DFT results

ThGe(100)/Nb5Te4(110) interface; r2SCAN+rVV10; ideal work of separation (W_sep): 0.998 J m-2; minimum interfacial distance: 2.84 Å; Φ(ThGe) − Φ(Nb5Te4): -0.0568 eV
ML gallium telluride supported on tantalum carbide (100); r2SCAN+rVV10; rigid work of separation: 0.519 J m-2; height of the monolayer above the substrate surface: 3.23 Å; work function Φ of the contact: 3.62 eV; vacuum level shift on adding the 2D layer: 0.237 eV
silver aluminum selenide (101) on top of strontium cyanamide (01-12); r2SCAN+rVV10 with HSE06 band edges; valence band offset (AgAlSe2 relative to SrCN2): 0.978 eV; conduction band offset (AgAlSe2 relative to SrCN2): -1.12 eV
chromium(100)/rhombohedral indium monoselenide (0001) interface; r2SCAN+rVV10; minimum interfacial distance: 2.49 Å; interface dipole: -1.49 eV
calcium telluride (100)/calcium chromate (110) interface; r2SCAN+rVV10; ideal work of separation (W_sep): 0.554 J m-2; minimum interfacial distance: 2.31 Å; interface dipole: -0.445 eV
hafnium nitride (100) deposited on Ag2BaS2(0001); r2SCAN+rVV10 with HSE06 band edges (remark: this method failed a lab check: a barrier's change between two metals on one substrate); E_c − E_F at the interface: -0.301 eV; E_F − E_v at the interface: 2.29 eV
gallium arsenide (110)/selenium(10-10) interface; r2SCAN+rVV10; ideal work of separation (W_sep): 0.381 J m-2; minimum interfacial distance: 2.42 Å; interface dipole: 0.0851 eV
iron(II) fluoride (110) on top of tantalum oxynitride (11-1); r2SCAN+rVV10 with HSE06 band edges; valence band offset (FeF2 relative to TaON): 1.26 eV; conduction band offset (FeF2 relative to TaON): 1.89 eV